DFT results

Ti3CrC [P4/nmm] was studied in r²SCAN (remark: the magnetic order is undecided), where its max. atomic moment equals 1.88 μB, its net magnetization equals 0.00 T and its absolute spin polarisation at the Fermi level equals 0.00 %.